orthorhombic In₃GaAs₃Sb (space group Amm2, no. 38), neutral In vacancy defect (Vac(In)) (next to 4 As), 32-atom cell, μ_i = μ_i(pure element) / LDA (remark: doubtful: it includes the strain energy of another functional's geometry) / energy of formation 3.52 eV
NiCuTe (space group F-43m) / PBEsol / average DOS within approximately ±0.4 eV of the Fermi level 0.516 states/eV per atom
orthorhombic Sc₂Pt₄AlGe (space group Amm2, no. 38), neutral Pt vacancy defect (Vac(Pt)) (next to 1 Al, 2 Ge, 4 Pt and 4 Sc), 24-atom cell, μ_i = μ_i(pure element) / HSE06 (remark: doubtful: it includes the strain energy of another functional's geometry) / energy of formation 2.55 eV
CdZn2S2Te (space group P3m1) / HSE06 / calculated largest gap near E_F 1.208 eV / calculated gap between the highest occupied and lowest unoccupied levels 1.208 eV